First-principles data

Calculations on the reaction As-As + HF → As-F + H-As of one molecule with one As-As bond in As2Se3 glass (at one 2.52 Å bond picked as typical, with the attacked As bonded to 2 Se and 1 As, and the leaving As to 2 Se and 1 As at angles of 93° and 106° to the bond, with the molecule beside it, before it reacts) with r²SCAN+rVV10 (remark: a learned potential made the glass) yield an As–As distance between the attacked center and the leaving atom of 2.52 Å, an interatomic distance from the attacked As center to the F of the reacting molecule of 2.70 Å, a r(F_mol···H_transferred) of 0.98 Å and a leaving As–transferred H separation of 3.25 Å.